Calculated properties

According to r2SCAN, a two-dimensional structure of Ga2SeS (space group Imm2) (layer count 2) (remark: doubtful) has a mean electron mass of 0.37 m_e.